Computed values

HSE06 hybrid DFT run on monoclinic ordered AuAlSe0.5S1.5 [Cm] finished: minimum optical phonon frequency ω_min at the Γ point (imaginary modes negative) = 54.73 cm-1
DFT (PBEsol) run on trigonal Mg2Pd3Sb [P-3m1], under biaxial strain of -1.2% in the (0001) plane finished: minimum optical phonon frequency ω_min at the Γ point (imaginary modes negative) = 74.66 cm-1
DFT (PBEsol) run on Hg5Se2Te3 [R3m] finished: minimum optical phonon frequency ω_min at the Γ point (imaginary modes negative) = 16.07 cm-1
r2SCAN meta-GGA run on Y3Rh2Ag [P4/mmm], +1.5% biaxial strain in the (001) plane, other dimensions held finished: minimum optical phonon frequency ω_min at the Γ point (imaginary modes negative) = 51.89 cm-1
DFT (PBEsol) run on Sr2ScNbO6 [C2/m], +2.4% shear strain between [001] and [010] finished: minimum optical phonon frequency ω_min at the Γ point (imaginary modes negative) = 51.26 cm-1, average high-frequency dielectric constant = 4.984, zero-frequency electronic refractive index (directional average) = 2.232
DFT (PBEsol) run on monoclinic ordered Mg2Ta0.5Nb0.5N3 [Cm], under biaxial strain of +0.8% in the (100) plane finished: minimum optical phonon frequency ω_min at the Γ point (imaginary modes negative) = 150.8 cm-1, average high-frequency dielectric constant = 5.526, zero-frequency electronic refractive index (directional average) = 2.351
SevenNet-l3i5 (machine-learned potential) run on monoclinic Rb2LaBiS4 [P2/m] finished: minimum optical phonon frequency ω_min at the Γ point (imaginary modes negative) = 18.73 cm-1
PET-OMAD-S (machine-learned potential) run on hexagonal NbCu2 [P6/mmm], pressure: 12 GPa finished: minimum optical phonon frequency ω_min at the Γ point (imaginary modes negative) = 100.5 cm-1
MACE-MPA-0 (machine-learned potential) run on cubic VRuAuZn [F-43m] finished: minimum optical phonon frequency ω_min at the Γ point (imaginary modes negative) = 134.2 cm-1
HSE06 hybrid DFT run on Ruddlesden-Popper Ba2ZrO4 [I4/mmm], -4.5% biaxial strain in the (001) plane finished: minimum optical phonon frequency ω_min at the Γ point (imaginary modes negative) = 94.22 cm-1
SevenNet-0 (machine-learned potential) run on tetragonal ordered HgSn0.5Si0.5Bi2 [I-4] finished: minimum optical phonon frequency ω_min at the Γ point (imaginary modes negative) = 20.07 cm-1
PET-OMat-S (machine-learned potential) run on cubic FeNbF6 [Fm-3m], under biaxial strain of +1% in the (001) plane finished: minimum optical phonon frequency ω_min at the Γ point (imaginary modes negative) = 18.78 cm-1
PET-OMat-S (machine-learned potential) run on orthorhombic ordered CsNa0.5Li0.5Te0.25Se0.75 [Fmm2] finished: minimum optical phonon frequency ω_min at the Γ point (imaginary modes negative) = 29.74 cm-1
PET-OMAD-S (machine-learned potential) run on Pt2SSe [P-4m2], -1% uniaxial strain along [110] finished: minimum optical phonon frequency ω_min at the Γ point (imaginary modes negative) = 96.08 cm-1
DFT (PBEsol) run on rhombohedral Ga7P2As3Sb2 [R3m] finished: minimum optical phonon frequency ω_min at the Γ point (imaginary modes negative) = 30.92 cm-1, directionally averaged lattice thermal conductivity κL at 300 K = 15.55 W/m·K, phonon thermal conductivity κph in the plane normal to c at 300 K = 18.28 W/m·K, isotropic average of the lattice thermal conductivity tensor at 300 K in the absence of isotopic disorder = 15.84 W/m·K
DFT (PBEsol) run on trigonal MgZn5S4Se2 [P3m1], +2% biaxial (0001) strain at constant perpendicular cell length finished: minimum optical phonon frequency ω_min at the Γ point (imaginary modes negative) = 35.32 cm-1, average high-frequency dielectric constant = 6.120, zero-frequency electronic refractive index (directional average) = 2.474, birefringence (ne − no) = -0.026
PET-OMat-S (machine-learned potential) run on tetragonal Ti2Ru4RhAl3 [P4mm] finished: minimum optical phonon frequency ω_min at the Γ point (imaginary modes negative) = 70.76 cm-1
DFT (PBEsol) run on tetragonal In2SbBi [I-42d] finished: minimum optical phonon frequency ω_min at the Γ point (imaginary modes negative) = 25.96 cm-1
DFT (PBEsol) run on rhombohedral InYTe2 [R3m] finished: minimum optical phonon frequency ω_min at the Γ point (imaginary modes negative) = 55.20 cm-1
HSE06 hybrid DFT run on MgCdSi2P4 [I-4], +2.4% biaxial strain in the (001) plane, other dimensions held finished: minimum optical phonon frequency ω_min at the Γ point (imaginary modes negative) = 95.21 cm-1
HSE06+D3(BJ) run on rhombohedral RaGa2Br6 [R3] finished: minimum optical phonon frequency ω_min at the Γ point (imaginary modes negative) = 25.83 cm-1
r2SCAN meta-GGA run on monoclinic CaLuLiS3 [C2/m] finished: minimum optical phonon frequency ω_min at the Γ point (imaginary modes negative) = 72.12 cm-1, average high-frequency dielectric constant = 5.297, zero-frequency electronic refractive index (directional average) = 2.302
r2SCAN+D3(BJ) run on monoclinic TiSnS3Se [Pm] (remark: doubtful) finished: minimum optical phonon frequency ω_min at the Γ point (imaginary modes negative) = -78.99 cm-1
HSE06 hybrid DFT run on rhombohedral Nb2V3Ni [R-3m] finished: minimum optical phonon frequency ω_min at the Γ point (imaginary modes negative) = 132.2 cm-1